DFT results

DFT (PBEsol) gives Cd2GeTe4 (I-4) a K_0 of 31 GPa.
DFT (r2SCAN) gives zinc-blende AlAs (F-43m) a K_0 of 77 GPa. Experiment gives it a bulk modulus of 74 GPa (zincblende).
DFT (PBEsol) gives metallic rhodium (Fm-3m) a K_0 of 297 GPa. In experiments on it, the bulk modulus is 269 GPa.
DFT (PBEsol) gives LaIrAl6 (P4/mmm) a K_0 of 97 GPa.
DFT (LDA) predicts that BaSrSn (F-43m) has a K_0 of 26 GPa.
DFT (PBEsol) predicts that ordered K0.5Rb0.5CaAs0.5Sb0.5 (P4mm) has a K_0 of 21 GPa.
hybrid DFT (HSE06) predicts that CaIr2SiSn (I4mm) has a K_0 of 123 GPa.
PET-OMAD-S (machine-learned potential) predicts that ordered Sn0.4Ge0.6 (Imma) has a K_0 of 51 GPa.
DFT (PBEsol) gives Rb4OCl2 (I4/mmm) a K_0 of 16 GPa.
DFT (PBEsol) gives LaRhAsO (P4/nmm) a K_0 of 102 GPa.
MACE-MPA-0+D3(BJ) (machine-learned potential) predicts that Al3VO4Cl4 (Fmm2) has a K_0 of 32 GPa.
SevenNet-0 (machine-learned potential) predicts that Ir6PbGe5 (R32) has a K_0 of 151 GPa.
DFT (PBEsol) predicts that BaPt2Al2 (I4/mmm) has a K_0 of 79 GPa.
MACE-MPA-0 (machine-learned potential) predicts that AgCuIn2Se3S (P1) has a K_0 of 48 GPa.
DFT (PBEsol) gives Sr2Au (Pnnm) a K_0 of 23 GPa.
MACE-MPA-0 (machine-learned potential) gives ZrMnZn4 (F-43m) a K_0 of 81 GPa.
DFT (PBEsol) predicts that CsAgHfF6 (P312) has a K_0 of 20 GPa.
PET-OMat-S (machine-learned potential) predicts that BeMgGe2As4 (I-42m) has a K_0 of 58 GPa.
DFT (PBEsol) gives Cu6ZnGa (P-6m2) a K_0 of 154 GPa.
PET-OMAD-S (machine-learned potential) predicts that Al5PSb4 (R3m) has a K_0 of 55 GPa.
DFT (PBEsol) gives CdZn6Te7 (R3m) a K_0 of 49 GPa.
hybrid DFT (HSE06) gives Sn2GeSi9 (P3m1) a K_0 of 82 GPa.
MACE-MPA-0 (machine-learned potential) predicts that MoCd4 (Im-3m) has a K_0 of 50 GPa.
PET-OMat-S (machine-learned potential) predicts that Ag2CdSiS4 (I-42m) has a K_0 of 57 GPa.